Computed values

With DFT (r2SCAN), we obtain for an In atom (bonded to 5 O; 3.48 Å from the defect) at an O vacancy holding one H (charge -1; as H on metal; the missing O was bonded to 3 In; nearest metals In at 1.9 Å, In at 2.0 Å, In at 2.4 Å, In at 3.0 Å and Ga at 3.5 Å) in amorphous In-Ga-Zn oxide (In:Ga:Zn = 3:2:1) (remark: not checked against measurements; a learned potential made the glass; metals trap two of the electrons, and in HSE06 such forms are almost never as stable as charge +1; without the cell's charged background, about 0.2 eV higher per unit of positive charge; with the core hole its sign may differ) an initial-state In 1s binding-energy shift (relative to its element's mean in the defect-free film) of -0.06 eV and an initial-state In 1s binding-energy shift (relative to the same atom without the defect) of -0.01 eV.